Computed values

According to HISS, CuZnS2O8 [C2/m, No. 12] has a net magnetic moment μ of 0.1 μB per atom.

According to r²SCAN, Zr6FeCu5 [Immm] (on the lattice of Zr6FeCd5) has a net magnetic moment μ of 0.2 μB per atom.

At the HSE level, MgMn4Se2Te3 [I-4m2, No. 119] (ferromagnetic (110) planes stacked antiferromagnetically) shows a net magnetic moment μ of 0.0 μB per atom.

At the BEEF-vdW level, Sc2MnTiO6 [R3, No. 146] shows a net magnetic moment μ of 0.5 μB per atom.

At the HSE level, Mn4Co8ZnIn3 [Pm-3m, No. 221] (under biaxial strain of +0.5% in the (110) plane) shows a net magnetic moment μ of 1.8 μB per atom.

At the LDA level, CoNi2Li [P4/mmm, No. 123] (using the CoNi2Zn cell parameters) shows a net magnetic moment μ of 0.6 μB per atom.

According to optB88-vdW, VMnIrRh [Pmmm, No. 47] (under biaxial strain of +3% in the (001) plane) (remark: doubtful) has a net magnetic moment μ of 0.4 μB per atom.

At the r²SCAN level, Na2AuCoO4 [Pm] (-1% biaxial strain in the (100) plane) shows a net magnetic moment μ of 0.0 μB per atom.

At the GGA-PBEsol level, Sr2HfMoO6 [Fm-3m] (on the lattice of Ba2HfMoO6) (remark: doubtful: the cells may be in different spin or electronic states, so their differences needn't come from the stated change) shows a net magnetic moment μ of 0.1 μB per atom.

According to TASK, CrGaBr2F [P4/mmm, No. 123] (ferromagnetic (001) planes stacked antiferromagnetically) has a net magnetic moment μ of 0.0 μB per atom.

According to r²SCAN, FeSnPb [Ima2, No. 46] has a net magnetic moment μ of 0.7 μB per atom.

At the EV93 level, NbCrIr6 [P4/mmm, No. 123] shows a net magnetic moment μ of 0.2 μB per atom.

According to r²SCAN, MoCo3B2 [P6/mmm] (on the lattice of NbCo3B2) (remark: doubtful) has a net magnetic moment μ of 0.3 μB per atom.

According to HISS, CrTi3P4 [P2/m, No. 10] (remark: not the ground state) has a net magnetic moment μ of 0.5 μB per atom.

According to LDA, ScNi5 [P6/mmm, No. 191] (remark: doubtful: the smearing may have much effect on the result) has a net magnetic moment μ of 0.0 μB per atom.

In the lab, Fe2B (I4/mcm) shows a saturation moment per atom of 1.28 μB (Al2Cu type, bulk magnetic measurements). At the MVS level, Fe2B [I4/mcm, No. 140] shows a net magnetic moment μ of 1.5 μB per atom.

According to r2SCAN+rVV10, MgMn2C [R3m, No. 160] has a net magnetic moment μ of 1.2 μB per atom.

According to r²SCAN, CoPtAl2 [P2_1, No. 4] (+1.5% [100] uniaxial strain) has a net magnetic moment μ of 0.3 μB per atom.

At the vdW-DF2 level, Mn2IrCo2CuAl2 [P-4m2] (P-4m2 order with 67% unlike pairs) shows a net magnetic moment μ of 1.0 μB per atom.

At the r²SCAN level, ordered CrBr3.5Cl0.5 [Cm, No. 8] (using the Mo2Br7Cl cell parameters) shows a net magnetic moment μ of 0.4 μB per atom.

At the WC level, FePt2Ni [P4/mmm, No. 123] (under biaxial strain of +1.5% in the (001) plane) shows a net magnetic moment μ of 1.2 μB per atom.

At the GAM level, Ti2Pt6B [Fm-3m, No. 225] shows a net magnetic moment μ of 0.3 μB per atom.

At the r²SCAN level, Mn2STe [Pmc21] shows a net magnetic moment μ of 2.5 μB per atom.

At the GGA-PBEsol level, Ti3NbAlCo [Amm2, No. 38] shows a net magnetic moment μ of 0.1 μB per atom.

At the r²SCAN level, Fe2NiB [I-4, No. 82] (+0.5% [001] uniaxial strain) shows a net magnetic moment μ of 1.4 μB per atom.

According to PBEsol+SOC, DyCu2Si2 [I4/mmm] (+1% uniaxial strain along [001]) has a net magnetic moment μ of 0.9 μB per atom.

At the PBEsol+SOC level, Pb2CuWO6 [Fm-3m, No. 225] shows a net magnetic moment μ of 0.1 μB per atom.

According to GGA-PBEsol, tetragonal spinel ZnV2O4 (under biaxial strain of +1% in the (100) plane) has a net magnetic moment μ of 0.0 μB per atom.

At the HSE level, Ni8AgAu [P2/m, No. 10] shows a net magnetic moment μ of 0.7 μB per atom.

According to PBEsol+SOC, NpTe [Fm-3m] has a net magnetic moment μ of 1.9 μB per atom.

According to r²SCAN, BaMoAsO6 [P-31c, No. 163] has a net magnetic moment μ of 0.1 μB per atom.

According to r²SCAN, VAu [Pm-3m, No. 221] has a net magnetic moment μ of 1.3 μB per atom.